Computed values

According to HSE06, a complex of aluminum at the hafnium position and nitrogen at the oxygen position in HZO [Pc] (polar orthorhombic phase, Hf and Zr in alternate (001) planes, charge +3, spin 1/2, on the O site with 2 Hf and 1 Zr at a mean 2.11 Å, about C1 symmetry, nucleus: Zr with 7 O at 2.05 to 2.32 Å, 3.11 Å from the atom with the most spin) has a quadrupole coupling eQVzz/h of ⁹¹Zr of -24.3 MHz, a field-gradient asymmetry η of 0.69, a net spin on the atom (in its Voronoi cell) of 0.011 electrons, a net s spin on the atom (in its PAW sphere) of 0.003 electrons, a net p spin on the atom (in its PAW sphere) of 0.002 electrons and a net d spin on the atom (in its PAW sphere) of 0.005 electrons.
According to r2SCAN on HSE06 geometries, a complex of zirconium at the silicon position and fluorine in an interstitial position in α-quartz silicon dioxide (charge 0, spin 1/2, about C1 symmetry, nucleus: Zr with 4 O at 1.91 to 2.16 Å and 1 F at 2.07 Å, part of the defect, 2.16 Å from the atom with the most spin) (remark: the sign means little, as η is near 1) has a quadrupole coupling eQVzz/h of ⁹¹Zr of -31.3 MHz.
According to HSE06, gold at the zirconium position in monoclinic zirconium dioxide (charge 0, spin 1/2, about C1 symmetry, nucleus: Zr with 7 O at 2.08 to 2.18 Å, 2.08 Å from the atom with the most spin) (remark: this charge is never the stable one) has a quadrupole coupling eQVzz/h of ⁹¹Zr of -41.5 MHz, a field-gradient asymmetry η of 0.07, a net spin on the atom (in its Voronoi cell) of -0.018 electrons, a net s spin on the atom (in its PAW sphere) of -0.003 electrons, a net p spin on the atom (in its PAW sphere) of -0.001 electrons and a net d spin on the atom (in its PAW sphere) of -0.014 electrons.
According to PBEsol on HSE06 geometries, a complex of zirconium at the aluminum position and the nitrogen vacancy in aluminum nitride (charge 0, spin 1, about Cs symmetry, nucleus: Zr with 4 N at 2.10 to 2.86 Å, part of the defect and with the most spin) (remark: not checked against measurements) has a quadrupole coupling eQVzz/h of ⁹¹Zr of 18.6 MHz.
At the DD-PBE0 on HSE06 geometries level, Zr on Ga's site next to interstitial O in β-Ga2O3 [C2/m] (charge 0, spin 1/2, on the Ga site with 6 O at a mean 2.00 Å, about C1 symmetry, nucleus: Zr with 7 O at 2.05 to 2.24 Å, part of the defect, 2.08 Å from the atom with the most spin) (remark: this charge is never the stable one) shows a quadrupole coupling eQVzz/h of ⁹¹Zr of -33.2 MHz and a net spin on the atom (in its Voronoi cell) of -0.015 electrons.
According to DD-PBE0 on HSE06 geometries, a complex of aluminum at the silicon position and aluminum at the silicon position in zircon (ZrSiO4) (charge -1, spin 1/2, about Cs symmetry, nucleus: Zr with 8 O at 2.11 to 2.34 Å, 2.34 Å from the atom with the most spin) (remark: this charge is never the stable one) has a quadrupole coupling eQVzz/h of ⁹¹Zr of -21.6 MHz and a net spin on the atom (in its Voronoi cell) of -0.010 electrons.
At the DD-PBE0 on HSE06 geometries level, a complex of zirconium at the indium position and a native oxygen interstitial in c-indium(III) oxide (charge 0, spin 1/2, on the In site with 6 O at a mean 2.19 Å, about C1 symmetry, nucleus: Zr with 7 O at 2.01 to 2.23 Å, part of the defect, 2.01 Å from the atom with the most spin) (remark: this charge is never the stable one) shows a quadrupole coupling eQVzz/h of ⁹¹Zr of 41.7 MHz and a net spin on the atom (in its Voronoi cell) of -0.021 electrons.
At the r2SCAN on HSE06 geometries level, a complex of niobium at the hafnium position and zirconium at the hafnium position in monoclinic hafnia [P21/c] (charge 0, spin 1/2, about C1 symmetry, nucleus: Zr with 7 O at 2.04 to 2.27 Å, part of the defect, 3.92 Å from the atom with the most spin) (remark: not checked against measurements) shows a quadrupole coupling eQVzz/h of ⁹¹Zr of -23.0 MHz.